Formula  Theory  Remark  Through-sheet diffusion barrier from the deepest site [eV]
Ag on free-standing graphene with a quadruple vacancy formed by removing one C and its three nearest neighbours  rev-vdW-DF2 on r2SCAN+rVV10 geometries  not checked against measurements; leaving the opening costs more; this method shows no barrier at that structure  -0.17
single hafnium atom on free-standing graphene with a four-atom vacancy centred on one C with its three neighbours, its 6 edge atoms each bonded to one H  r2SCAN+rVV10  not checked against measurements; assumes that the spin changes freely; leaving the opening costs more; a lower state that displaces an atom of the sheet isn't counted  0.24
single Ir atom on unsupported pristine trigonal-prismatic (1H) monolayer WSe₂ at 2% equibiaxial tensile strain  rev-vdW-DF2 on r2SCAN+rVV10 geometries  not checked against measurements; may not be converged  1.15
one Ir atom on a free-standing 1H-MoS₂ monolayer with an S tetravacancy, two adjacent sites vacant in both the top and bottom faces  HSE06+rVV10 on r2SCAN+rVV10 geometries  not checked against measurements; assumes that the spin changes freely; leaving the opening costs more  0.81
single Mo adatom on a free-standing pristine 1H-MoTe₂ monolayer  HSE06+rVV10 on r2SCAN+rVV10 geometries  not checked against measurements; assumes that the spin changes freely  4.26
one W atom on free-standing graphene with a single C vacancy whose 3 rim atoms are replaced by N  RPBE on r2SCAN+rVV10 geometries  not checked against measurements; leaving the opening costs more; a lower state that displaces an atom of the sheet isn't counted  3.05
one Fe atom on a free-standing GaS monolayer missing one S atom from its upper face  HSE06+rVV10 on r2SCAN+rVV10 geometries  not checked against measurements; leaving the opening costs more  2.84
single Mo adatom on a free-standing pristine 1H-MoSe₂ monolayer  HSE06+rVV10 on r2SCAN+rVV10 geometries  not checked against measurements; assumes that the spin changes freely; a lower state that displaces an atom of the sheet isn't counted  1.95
Pd adatom on free-standing 1H-MoS₂ monolayer with a Mo monovacancy  r2SCAN+rVV10  not checked against measurements; leaving the opening costs more  0.54
Sb adatom on free-standing 1H-MoS₂ monolayer with a Mo monovacancy  rev-vdW-DF2 on r2SCAN+rVV10 geometries  not checked against measurements; assumes that the spin changes freely; leaving the opening costs more  2.39
one Mo atom on suspended single-layer 1H-WSe₂ with one O substituting for Se on the upper side  RPBE on r2SCAN+rVV10 geometries  not checked against measurements; assumes that the spin changes freely; a lower state that displaces an atom of the sheet isn't counted  1.58
one Co atom on a free-standing GaS monolayer missing one S atom from its upper face  HSE06+rVV10 on r2SCAN+rVV10 geometries  not checked against measurements; leaving the opening costs more  2.97